Computed values

compound; symmetry; case; theory; remark; result; expt.
Mg2VPt9; P4/mmm, no. 123; -; r²SCAN; -; "nearest-neighbour spacing d(Pt–Pt) 2.72 angstrom; distance between the nearest vanadium and platinum atoms 2.72 angstrom; distance between the nearest magnesium and platinum atoms 2.75 angstrom"; -
Li2MgPuS4; P2/m, no. 10; -; r²SCAN; -; net spin moment 0.00 μB per atom; -
YAgZn11; C2/m, no. 12; -; r²SCAN; -; "imaginary dielectric function ε2 (interband only) at 0.5 eV 85; imaginary dielectric function ε2 (interband only) at 0.75 eV 53; imaginary dielectric function ε2 (interband only) at 1 eV 42; imaginary dielectric function ε2 (interband only) at 1.25 eV 30; imaginary dielectric function ε2 (interband only) at 1.5 eV 28; imaginary dielectric function ε2 (interband only) at 2 eV 25"; -
Si-I; -; -; r²SCAN; -; "conduction-band density-of-states effective mass 1.1 m₀; Nc at 300 K 2.9e+19 cm⁻³; ΔE to next CB 0.13 eV; hole eff. mass 0.30 m₀; hole DOS mass mdh 1.2 m₀; effective density of states for holes at T = 300 K 3.1e+19 cm⁻³"; hole mass = 0.5 m_e (density-of-states)
LaAlO3; Imma, no. 74; -; r²SCAN; -; "conduction-band density-of-states effective mass 0.65 m₀; Nc at 300 K 1.3e+19 cm⁻³; ΔE to next CB 0.23 eV; hole eff. mass 1.7 m₀; hole DOS mass mdh 4.5 m₀; effective density of states for holes at T = 300 K 2.4e+20 cm⁻³"; -
Sc5Ga6Al; Immm; -; r²SCAN; -; "EFG Vzz (Al) -2.70 ×10²¹ V/m²; EFG asymmetry (Al) 0.74; Al quadrupolar coupling constant CQ (absolute value) 9.58 MHz; highest Al NQR frequency 2.65 MHz"; -
TaCu4Au; F-43m; -; r²SCAN; -; atomic volume 13.1 A^3/atom; -
Ba8AgAs5; I-4, no. 82; -; r2SCAN+rVV10; -; "number of electrons in occupied 5p states per Ba atom 6.0; DOS-weighted average of E − E_VBM over occupied Ba 5p states -13.07 eV; number of electrons in occupied 4d states per Ag atom 9.9; DOS-weighted average of E − E_VBM over occupied Ag 4d states -4.42 eV; number of electrons in occupied 4s states per As atom 1.8; DOS-weighted average of E − E_VBM over occupied As 4s states -8.68 eV"; -
Ba6Ge2NH; P21/c; -; r2SCAN+rVV10; -; "number of electrons in occupied 5p states per Ba atom 6.0; DOS-weighted average of E − E_VBM over occupied Ba 5p states -13.71 eV; number of electrons in occupied 4s states per Ge atom 1.7; DOS-weighted average of E − E_VBM over occupied Ge 4s states -6.89 eV; number of electrons in occupied 4p states per Ge atom 4.2; DOS-weighted average of E − E_VBM over occupied Ge 4p states -0.69 eV"; -
C17H13Cl2NO4; P-1, no. 2; -; r2SCAN+rVV10 shifted to the HSE06 gap; -; "n(589 nm) at 30° from the a axis 1.66; refractive index (589 nm, 34° from c) 1.86; index of refraction at 589 nm along a principal axis tilted 55° from b 2.05"; -
NaTl2NpCl8; P2/m; -; r2SCAN+rVV10; -; net spin moment 0.17 μB per atom; -
TbV4Fe8; I4/mmm; -; r²SCAN; -; "N_5d(EF) of Tb in states/(eV·Tb atom) 0.43; N_3d(EF) of V in states/(eV·V atom) 0.71; N_3d(EF) of Fe in states/(eV·Fe atom) 0.30"; -
SrCaAs2O7; P-1; -; r²SCAN; -; "average atomic basin volume of strontium from Bader analysis 17.2 Å3; average atomic basin volume of calcium from Bader analysis 11.9 Å3; average atomic basin volume of arsenic from Bader analysis 7.7 Å3; average atomic basin volume of oxygen from Bader analysis 15.7 Å3"; -
Mg4Co7As6; Im-3m, no. 229; -; r²SCAN; -; "elastic tensor component C11 244 GPa; elastic tensor component C12 67.5 GPa; elastic tensor component C44 82.4 GPa"; -
TlCaVF6; Imma; -; r2SCAN+U; -; "energy above the convex hull 41 meV per atom; ρ 4.85 g/cm³; ΔHf (incl. SOC) -3.241 eV/atom"; -
C9H8N2S; P43, no. 78; -; r2SCAN+rVV10; -; "EFG Vzz (S) 17.1 ×10²¹ V/m²; EFG asymmetry (S) 0.75; S quadrupolar coupling constant CQ (absolute value) 28.6 MHz; highest S NQR frequency 15.6 MHz"; -
(Cl2)(AsF6); C2/m; -; r2SCAN+rVV10; -; "energy above the convex hull 9 meV per atom; cohesive energy (E_coh) 2.91 eV/atom; ρ 3.20 g/cm³"; -
Mg2Ti2Pt3; R3m, no. 160; -; r²SCAN; -; "number of electrons in occupied 3d states per Ti atom 2.9; EF-referenced center of mass of the occupied Ti 3d partial DOS -2.43 eV; number of electrons in occupied 5d states per Pt atom 9.1; EF-referenced center of mass of the occupied Pt 5d partial DOS -4.22 eV"; -
Si(PO4)(OH); C2/c; -; r²SCAN; -; "me* at 4° from c 0.47 m₀; electron effective mass at 4° from the normal to the bc plane 0.49 m₀; electron effective mass along the b axis 0.51 m₀"; -
C5H4O3N2; Cmc21; -; r2SCAN+rVV10; -; "conduction-band density-of-states effective mass 3.8 m₀; Nc at 300 K 1.9e+20 cm⁻³; ΔE to next CB 0.00 eV; hole eff. mass 12 m₀; hole DOS mass mdh 19 m₀; effective density of states for holes at T = 300 K 2e+21 cm⁻³"; -
Lu2CuPo2O6(SO4)2; P-1; -; r2SCAN+U; -; "theoretical lowest direct bandgap 2.90 eV; theoretical energy gap including spin-orbit interaction 2.41 eV"; -
Cr2GaC; P63/mmc, no. 194; -; r²SCAN; metallic, and in good metals electrons carry most of the heat; "ratio of bulk to shear moduli (K/G) 1.51; longitudinal acoustic velocity 6.43 km/s; vt 3.81 km/s; mean sound velocity vm 4.22 km/s; ΘD 551 K; minimum phonon thermal conductivity 1.5 W/mK"; -
LaMgAl4; P6/mmm; -; r²SCAN; -; bulk modulus B0 67 GPa; -
Ba5RhAu2; C2/c, no. 15; -; r²SCAN; -; density of states at the Fermi level with spin-orbit coupling 0.69 per eV per atom; -
La4IrSe3; Cmmm, no. 65; 193Ir Mössbauer spectroscopy; r2SCAN+rVV10; -; Ir IS vs. Ir metal 3.60 mm/s; -
YSc3S6; P21/m; -; r²SCAN; -; "average QTAIM charge of Y 2.03 e; average QTAIM charge of Sc 1.88 e; average QTAIM charge of S -1.28 e"; -
Co2NiIrGa4; R-3m, no. 166; -; r²SCAN; -; net spin moment 0.00 μB per atom; -
Y8P3SeS4; R-3m, no. 166; -; r²SCAN; -; "N_4d(EF) of Y in states/(eV·Y atom) 0.48; N_3p(EF) of P in states/(eV·P atom) 0.057; N_4p(EF) of Se in states/(eV·Se atom) 0.066; N_3p(EF) of S in states/(eV·S atom) 0.058"; -
CsFePaO5; C2/c, no. 15; -; r2SCAN+U shifted to the HSE06 gap; -; "n∞ 2.24; high-frequency dielectric constant ε∞ 5.00; refractive index n (λ = 589 nm) 2.69; birefringence in the long-wavelength limit 0.375; Δn at 589 nm 1.163; direct optical absorption onset E_onset at 1 μm⁻¹ 1.71 eV"; -
ZrFe6Sn6; P6/mmm; -; r²SCAN; -; "nearest-neighbour spacing d(Fe–Fe) 2.68 angstrom; distance between the nearest iron and tin atoms 2.70 angstrom; distance between the nearest zirconium and tin atoms 2.93 angstrom"; -
K2PtF6; P-3m1, no. 164; -; r²SCAN; -; "modulus of rigidity 16.4 GPa; Young's modulus E 42.3 GPa; Poisson's ratio 0.29; ρ 4.88 g/cm³; bulk modulus B 33.1 GPa; elastic anisotropy index Aᵁ 0.36"; -
LiBaInSb2; I-4m2, no. 119; -; r2SCAN+rVV10; -; "in-plane (ab) hole effective mass 1.1 m₀; hole effective mass along the c axis 0.052 m₀"; -